Computed values

Calculations on an Ag-for-Ni substitution in intermetallic Pd4NiCuSn2 [Pmmm] (1-in-4 replacement) with HSE06 yield a substitutional energy of 0.5 eV.

With r²SCAN, we obtain for neutral interstitial Te in ordered Cd0.25Zn0.75S0.75Te0.25 [Cm] (pure-element reservoirs, 32-atom supercell) a formation enthalpy of 2.1 eV.

Calculations on ordered Hf0.5Ti0.5Ni(11-20) surface [R-3m] (thickness t = 8.3 Å) with GGA-PBEsol yield a mean density of states in a window of roughly ±0.2 eV centred on E_F of 0.978 states/eV per atom.

With LDA, we obtain for a P-for-Te substitution in AlCdSbTe [R3m] (1-in-7 replacement) a calculated width of the largest electronic gap close to E_F of 0.903 eV and a calculated energy gap between occupied and unoccupied states of 0.000 eV.

Calculations on intermetallic NbMnIrAl(1 1 0) surface [F-43m] (thickness t = 8.6 Å) with GGA-PBEsol yield a magnetic moment per atom of 0.4 μ_B/atom.

With HSE06, we obtain for a Hg-for-Ag substitution (5-fold site) in disilver hydrogen phosphate [P3112] (1-in-6 replacement) a substitutional energy of 0.9 eV.

Calculations on intermetallic Y7TaIr6Au2 [I4/mmm] (middle one of the dopant pairs) with HSE06 yield a mean density of states in a window of roughly ±0.4 eV centred on E_F of 0.470 states/eV per atom.

Calculations on ordered Hf0.5Ti2.5Si2 [P4/m] with SOGGA yield a mean density of states in a window of roughly ±0.4 eV centred on E_F of 0.725 states/eV per atom and a formation energy referenced to the P4/mbm phases of Hf3Si2 and Ti3Si2 of 17.09 meV atom⁻¹.

Calculations on a neutral Ga vacancy (14-fold site) in RuRh2Ga3 [P4/mmm] (24-atom cell, from the pure elements) with r²SCAN yield a formation enthalpy of 2.7 eV.

Calculations on the neutral O vacancy (site 7 of 8) in lithium trivanadate [P21/m] (48-atom supercell) with GGA-PBEsol (remark: doubtful: the moment doesn't fit the electron count, so bands are partly filled on this k-mesh) yield a net spin magnetisation per cell of 1.333 μB and a maximum site-projected spin moment of 0.617 μB.

With r²SCAN, we obtain for the neutral Tl vacancy in osmium thallium chloride (OsTlCl6) [R-3m] (pure-element reservoirs, 32-atom supercell) a formation enthalpy of 3.3 eV.

With HSE06, we obtain for kesterite ZnCu2GeTe4 (remark: doubtful) a calculated width of the largest electronic gap close to E_F of 0.668 eV and a calculated energy gap between occupied and unoccupied states of 0.668 eV.